Ga4PN2Sb (I-42m, tetragonal) was studied in PBE+D3(BJ), where its elastic stiffness c33 equals 131.7 GPa, its elastic stiffness c44 equals 59.33 GPa, its Poisson's ratio (Hill) equals 0.335, its empirically estimated Vickers hardness equals 5.277 GPa, its polycrystalline longitudinal elastic wave velocity v_l equals 5.064 km/s and its v_t (polycrystal) equals 2.523 km/s.
Within GGA-PBEsol, defect chalcopyrite CdGa2Se4 is found to have an elastic stiffness c33 of 53.90 GPa, an elastic stiffness c44 of 30.15 GPa, a Poisson's ratio (Hill) of 0.265, a polycrystalline longitudinal elastic wave velocity v_l of 3.456 km/s, a v_t (polycrystal) of 1.953 km/s and a Debye temperature from elastic constants of 220.5 K.
Within r2SCAN+rVV10, Al3SbAs2 (I-4m2, tetragonal) is found to have an elastic stiffness c33 of 104.5 GPa, an elastic stiffness c44 of 49.87 GPa, a Poisson's ratio (Hill) of 0.265, an empirically estimated Vickers hardness of 5.936 GPa, a polycrystalline longitudinal elastic wave velocity v_l of 5.593 km/s and a v_t (polycrystal) of 3.161 km/s.
NaLiS (P6_3/mmc, hexagonal) was studied in GGA-PBEsol, where its elastic stiffness c33 equals 31.16 GPa, its elastic stiffness c44 equals 25.29 GPa, its Poisson's ratio (Hill) equals 0.222, its polycrystalline longitudinal elastic wave velocity v_l equals 5.705 km/s, its v_t (polycrystal) equals 3.411 km/s and its Debye temperature from elastic constants equals 433.1 K.